{"compound": "ScCuO2", "system": "(11-20) film, about 10 Å thick, with Y for the outermost Sc", "method": "PBEsol", "EA [eV]": 1.43}
{"compound": "Mg2LaNi9", "space_group": "R-3m, No. 166", "system": "neutral Ni monovacancy (V_Ni) (site 2 of 3), 36-atom supercell", "method": "PBEsol", "average DOS within approximately ±0.4 eV of the Fermi level [states/eV per atom]": 1.096, "near-E_F spin polarization [%]": -10.04, "net magnetic moment of the simulation cell (spin only) [μB]": 2.978, "largest atomic spin magnetic moment [μB]": 0.153}
{"compound": "Ba2TlNbO6", "space_group": "C2/m, No. 12", "system": "P substituting for O (P_O) (4-fold site), sublattice concentration 1/24", "method": "r2SCAN", "net magnetic moment of the simulation cell (spin only) [μB]": 1, "largest atomic spin magnetic moment [μB]": 0.476}
{"compound": "Ta17NiB12", "space_group": "Amm2", "method": "HSE06", "average DOS within approximately ±0.4 eV of the Fermi level [states/eV per atom]": 0.270}
{"compound": "BaCaMg2P2H2", "space_group": "Imma, No. 74", "method": "PET-OMat-S (machine-learned potential)", "atomic volume [Å^3/atom]": 20.1}
{"compound": "HgZnSSe", "space_group": "P2221", "system": "(110) surface, 16.3 Å film", "method": "HLE17", "valence band maximum below the vacuum level [eV]": 7.10}
{"compound": "CoAl6Si2", "space_group": "P31m", "system": "Ni substituting for Si, 1 in 12", "method": "rMS-RPBEl", "remark": "doubtful: it includes the strain energy of another functional's geometry", "substitutional energy [eV]": -1.33}
{"compound": "1T-hafnium diselenide", "system": "Ru substituting for Hf (Ru_Hf), dopant: Ru, 25%", "method": "r2SCAN", "theoretical widest gap in the density of states around E_F [eV]": 0.364, "theoretical HOMO-LUMO energy gap ΔE_HL [eV]": 0.000, "observed": "undoped HfSe2 (P-3m1): band gap 1.1 eV"}
{"compound": "Ca3Mg2In3", "space_group": "Immm, No. 71", "method": "LDA", "theoretical band gap [eV]": 0.00}
{"compound": "CoNi2Al4", "space_group": "R-3m", "system": "(0001) surface, 6.5 Å film", "method": "rev-vdW-DF2", "remark": "doubtful: it includes the strain energy of another functional's geometry", "E_surf [J m⁻²]": 1.83}
{"compound": "Zr2FePtSbAs", "space_group": "Cc, No. 9", "method": "r2SCAN", "formation energy referenced to the I-42d phases of Zr2FePtSb2 and Zr2FePtAs2 [meV per atom]": 20.40}
{"compound": "LaTiO3", "space_group": "C2/m", "system": "(001) surface, 17.5 Å film", "method": "MGGAC", "work function Φ [eV]": 2.65}
{"compound": "MoPd2", "space_group": "R-3m, No. 166", "system": "(10-11) surface plane, 11.9 Å thick film", "method": "PBEsol", "average DOS within approximately ±0.2 eV of the Fermi level [states/eV per atom]": 1.142}
{"compound": "ordered NpAs0.25P0.75", "space_group": "Im-3m, No. 229", "method": "AM05", "total magnetic moment per atom [μ_B/atom]": 1.88}
{"compound": "NaSnF2Br", "space_group": "P2_1/m, No. 11", "system": "(010) surface plane, 8.1 Å thick film", "method": "PBEsol", "mean nearest-neighbor separation [Å]": 2.310, "extent of the slab's atomic coordinates along the surface normal [Å]": 6.295, "min. internuclear distance [Å]": 2.101}
{"compound": "Al2BiSbO8", "space_group": "Cmmm, No. 65", "method": "r2SCANh", "remark": "doubtful", "theoretical widest gap in the density of states around E_F [eV]": 1.869}
{"compound": "CuInAl4O8", "space_group": "F-43m, No. 216", "method": "B3PW91", "theoretical HOMO-LUMO energy gap ΔE_HL [eV]": 1.898}
{"compound": "BaAu6Ge", "space_group": "R-3m", "method": "r2SCAN", "atomic volume [Å^3/atom]": 22.8}
{"compound": "Y2Sc4O9", "space_group": "Cm, No. 8", "system": "S substituting for O (S_O) (site 7 of 9), dopant: S, 5.56%", "method": "r2SCAN", "a-axis lattice constant [Å]": 13.94, "unit-cell edge length b [Å]": 3.369, "cell length c [Å]": 8.371, "mean dopant–neighbour distance over the 4 closest atoms [Å]": 2.615, "change in average atomic volume [%]": 5.962}
{"compound": "Ag2ZrCl6", "space_group": "R-3, No. 148", "method": "HSE12s", "theoretical band gap [eV]": 4.31}
{"compound": "barium gallate", "space_group": "Fd-3m, No. 227", "method": "r2SCAN", "density [g/cm3]": 5.998, "mean nearest-neighbor separation [Å]": 2.114, "a-axis lattice constant [Å]": 9.105, "average nearest-neighbor distance around Ga (CN = 6) [Å]": 2.071}
{"compound": "Fe4PtNi3", "space_group": "P4/mmm, No. 123", "system": "Mn substituting for Ni (Mn_Ni) (site 1 of 3), sublattice concentration 1/12", "method": "r2SCAN", "a-axis lattice constant [Å]": 3.640, "cell length c [Å]": 7.260, "mean dopant–neighbour distance over the 12 closest atoms [Å]": 2.590, "change in average atomic volume [%]": 1.192}
{"compound": "BaInAs", "space_group": "Pnma, No. 62", "system": "(001) surface plane, 9.5 Å thick film", "method": "PBEsol", "E_surf [J m⁻²]": 0.54}
{"compound": "CuTeSe", "space_group": "P2_13, No. 198", "system": "(001) surface plane, 12.6 Å thick film", "method": "OFR2", "work function Φ [eV]": 4.82}
{"compound": "CuP4", "system": "(010)-oriented film, approx. thickness 7 Å, Sb instead of the outermost P", "method": "r2SCAN", "work function Φ [eV]": 4.38}
{"compound": "AgAuIn2O4", "space_group": "P2/m, No. 10", "method": "HSE06", "orientationally averaged effective hole mass (harmonic average) [m_e]": 0.507, "formation energy referenced to the R-3m phases of AgInO2 and AuInO2 [meV per atom]": -14.62}
{"compound": "Ta2Si", "space_group": "I4/mcm", "system": "Ru substituting for Ta, 1 in 16", "method": "r2SCAN", "a-axis lattice constant [Å]": 6.140, "cell length c [Å]": 5.038, "mean dopant–neighbour distance over the 15 closest atoms [Å]": 2.997, "change in average atomic volume [%]": -1.130}
{"compound": "Sc6AlN7", "space_group": "I4/mmm, No. 139", "method": "MACE-MPA-0 (machine-learned potential)", "Hill-averaged shear modulus G_H [GPa]": 154.3, "Young's modulus (Voigt–Reuss–Hill average) [GPa]": 367.1, "elastic stiffness constant C11 [GPa]": 405.9, "elastic stiffness constant C12 [GPa]": 61.36, "elastic stiffness constant C13 [GPa]": 114.7, "elastic stiffness constant C33 [GPa]": 383.6}
{"compound": "YPt3As", "space_group": "I4mm", "system": "(100) surface, 10.0 Å film", "method": "r2SCAN", "work function Φ [eV]": 4.01}
{"compound": "ScTi3", "system": "(001)-oriented film, ~9 Å slab cut parallel to the {0001} planes of the hexagonal parent structure", "method": "v2-sregTM", "average DOS within approximately ±0.2 eV of the Fermi level [states/eV per atom]": 1.439}
{"compound": "full-Heusler TiRu2Ge", "system": "(110) surface plane, 8.5 Å thick film", "method": "PET-OMAD-S (machine-learned potential)", "E_surf [J m⁻²]": 2.37}
{"compound": "LaNi4Si2", "space_group": "I4/mcm, No. 140", "system": "(101) surface plane, 10.3 Å thick film", "method": "HSE06", "remark": "doubtful: it includes the strain energy of another functional's geometry", "E_surf [J m⁻²]": 1.53}